First-principles data

PBE0 run on CaO8S2Sr (P-3m1, #164), F_{O} center (1-fold site), 1 in 24 finished: computed electronic gap between occupied and empty levels = 3.644 eV, cell spin magnetic moment = 1 μB, maximum local spin moment = 0.231 μB
mBEEF run on S3Se2Te3Zn8 (Pm, #6), Sb_{Se} center (site 2 of 2), 1 in 4 (remark: doubtful: it includes the strain energy of another functional's geometry) finished: ΔE_sub = 2.05 eV
MACE-MPA-0 (machine-learned potential) run on LaYLu2O6 (Pmn21) finished: volume per atom = 14.1 Å³/atom
PBEsol+SOC run on H3O2Rb (Cc, #9), P_{O} center (3-fold site), 1 in 12 finished: cell spin magnetic moment = 1 μB, maximum local spin moment = 0.350 μB, magnitude of the largest atomic orbital magnetic moment = 0.009 μB
r2SCAN+rVV10 run on Ir6Nb7 (R-3m, #166) finished: electronic density of states near the Fermi level (within about 0.4 eV) = 0.803 states/eV per atom
DFT (r2SCAN) run on Co3Cu4Ni (Amm2, #38), neutral V_{Co} center (next to 4 Co, 6 Cu and 2 Ni), 32-atom cell finished: electronic density of states near the Fermi level (within about 0.4 eV) = 0.692 states/eV per atom, degree of spin polarisation around EF = -59.95 %, cell spin magnetic moment = 23.2 μB, maximum local spin moment = 2.006 μB
HSE12s run on O8TiVW2 (P2/m, #10), neutral v_{O} center (next to 2 Ti and 1 W), 24-atom cell (remark: not the ground state) finished: cell spin magnetic moment = 8 μB, maximum local spin moment = 1.952 μB
rev-vdW-DF2 run on Al2Ca2Se5 (P-3m1, #164), Zn_{Al} center, 1 in 8 (remark: doubtful: the moment doesn't fit the electron count, so bands are partly filled on this k-mesh) finished: cell spin magnetic moment = 0.556 μB, maximum local spin moment = 0.112 μB